Computed values

[r2SCAN meta-GGA] RbLa3F10 (space group Fm-3m): electron density of states mass = 3.0 m_e, effective density of conduction states at 300 K = 1.3e+20 per cm³, distance to the next conduction band = 0.22 eV, hole mass = 6.3 m_e, hole density of states mass = 11 m_e, effective density of valence states at 300 K = 9.7e+20 per cm³
[r2SCAN meta-GGA] Bi₃O₄Cl (space group P4/mmm): electron density of states mass = 0.35 m_e, effective density of conduction states at 300 K = 5.2e+18 per cm³, distance to the next conduction band = 2.16 eV, hole mass = 3.4 m_e, hole density of states mass = 8.8 m_e, effective density of valence states at 300 K = 6.6e+20 per cm³
[r²SCAN+rVV10] CsAgZnCl₅ (space group C2/c): electron density of states mass = 4.6 m_e, effective density of conduction states at 300 K = 2.4e+20 per cm³, distance to the next conduction band of its spin = 4.34 eV, hole mass = 1.3 m_e, hole density of states mass = 4.2 m_e, effective density of valence states at 300 K = 2.2e+20 per cm³
[r2SCAN meta-GGA] KInSiF₆ (space group P312): electron density of states mass = 0.89 m_e, effective density of conduction states at 300 K = 2.1e+19 per cm³, distance to the next conduction band = 1.33 eV, hole mass = 2.9 m_e, hole density of states mass = 4.9 m_e, effective density of valence states at 300 K = 2.7e+20 per cm³
[r²SCAN+U] BaSn₂VF₈ (space group P1̄): electron density of states mass = 0.80 m_e, effective density of conduction states at 300 K = 1.8e+19 per cm³, distance to the next conduction band of its spin = 1.98 eV, distance to the conduction bottom of the other spin = 0.03 eV, hole density of states mass = 21 m_e, effective density of valence states at 300 K = 2.5e+21 per cm³
[r²SCAN+U] NiGeTeO₆ (space group P3̄1c): electron density of states mass = 0.34 m_e, effective density of conduction states at 300 K = 5e+18 per cm³, distance to the next conduction band of its spin = 1.25 eV, hole mass = 3.2 m_e, hole density of states mass = 7.4 m_e, effective density of valence states at 300 K = 5.1e+20 per cm³
[r²SCAN+U] CeCl2F (space group C2/c): electron density of states mass = 37 m_e, effective density of conduction states at 300 K = 5.5e+21 per cm³, distance to the next conduction band of its spin = 0.01 eV, hole density of states mass = 35 m_e, effective density of valence states at 300 K = 5.1e+21 per cm³, distance to the next valence band of its spin = 1.85 eV
[r²SCAN+rVV10] Ba₃Al₂Bi₄ (space group C2/c): electron density of states mass = 0.91 m_e, effective density of conduction states at 300 K = 2.2e+19 per cm³, distance to the next conduction band = 0.16 eV, hole mass = 0.24 m_e, hole density of states mass = 0.41 m_e, effective density of valence states at 300 K = 6.5e+18 per cm³
[r2SCAN meta-GGA] Y₂ScN₃ (space group P3̄m1): electron density of states mass = 0.68 m_e, effective density of conduction states at 300 K = 1.4e+19 per cm³, distance to the next conduction band = 3.12 eV, hole mass = 0.53 m_e, hole density of states mass = 0.70 m_e, effective density of valence states at 300 K = 1.5e+19 per cm³
[r2SCAN meta-GGA] Rb₂K₃PuO₆ (space group C2/m): electron density of states mass = 15 m_e, effective density of conduction states at 300 K = 1.4e+21 per cm³, distance to the next conduction band of its spin = 0.00 eV, distance to the conduction bottom of the other spin = 0.17 eV, hole mass = 9.5 m_e, hole density of states mass = 8.3 m_e
[r2SCAN meta-GGA] Ba₃SnO₅ (space group I4/mcm): electron density of states mass = 0.47 m_e, effective density of conduction states at 300 K = 8.2e+18 per cm³, distance to the next conduction band = 0.78 eV, hole mass = 1.4 m_e, hole density of states mass = 8.2 m_e, effective density of valence states at 300 K = 5.9e+20 per cm³
[r²SCAN+rVV10] C₁₄H₁₂Br₂S₃ (space group P2₁2₁2): electron density of states mass = 7.9 m_e, effective density of conduction states at 300 K = 5.6e+20 per cm³, distance to the next conduction band = 0.00 eV, hole mass = 6.9 m_e, hole density of states mass = 7.4 m_e, effective density of valence states at 300 K = 5.1e+20 per cm³